Calculated properties

formula & functional & energy relative to the P3m1 structure [meV/atom] \\
\hline
zinc-blende silicon carbide & DFT (LDA) & -0.25 \\